Computed values

TiNbCu4Al2 in Pmm2 was studied in LAK (remark: doubtful: it includes the strain energy of another functional's geometry), where its formation energy per atom equals -0.11 eV per atom.
In$_{2}$Sn$_{2}$IBr$_{5}$ in Cm, no. 8 was studied in r2SCAN+SOC, where its formation energy per atom equals -0.84 eV per atom.
Within LDA, Rb2NaLiS2 in P-4m2 (remark: doubtful: it includes the strain energy of another functional's geometry) is found to have a formation energy per atom of -1.23 eV per atom.
Within r2SCAN, La$_{6}$LuScO$_{2}$ in Fm-3m, no. 225 is found to have a formation energy per atom of -1.24 eV per atom.
C11b HfPd$_{2}$ was studied in r2SCAN, where its formation energy per atom equals -0.82 eV per atom.
HfSiCSn in P3m1, no. 156 was studied in HSE06, where its formation energy per atom equals 0.55 eV per atom.
Within r2SCAN+D3(BJ), Zr$_{3}$S$_{2}$Se$_{4}$ in P-3m1, no. 164 is found to have a formation energy per atom of -1.67 eV per atom.
MgCd$_{2}$O$_{3}$ in Cc, no. 9 was studied in MACE-MPA-0 (machine-learned potential), where its formation energy per atom equals -1.67 eV per atom.
Within rev-vdW-DF2, K2Li2HfSe4 in C2/m is found to have a formation energy per atom of -1.37 eV per atom.
CsNaAu$_{2}$F$_{8}$ in Imm2, no. 44 was studied in PET-MAD-S 1.6 (machine-learned potential), where its formation energy per atom equals -1.88 eV per atom.
WAs$_{2}$ in P6$_{4}$22, no. 181 was studied in PBEsol, where its formation energy per atom equals 0.30 eV per atom.
Within r2SCAN, TaRu2Si in P4/mmm is found to have a formation energy per atom of -0.55 eV per atom.
Within HSE06, RuPt$_{2}$CuAl$_{2}$ in P-4m2, no. 115 is found to have a formation energy per atom of -0.29 eV per atom.
CaAl$_{2}$Se$_{4}$ in I-42m, no. 121 was studied in HSE06 (remark: doubtful: it includes the strain energy of another functional's geometry), where its formation energy per atom equals -1.27 eV per atom.
Within LDA, TiCoNiAl in Pmmm, no. 47 (remark: doubtful: it includes the strain energy of another functional's geometry) is found to have a formation energy per atom of -0.58 eV per atom.
Within PBEsol, Cu$_{4}$Bi in I4/m, no. 87 is found to have a formation energy per atom of 0.21 eV per atom.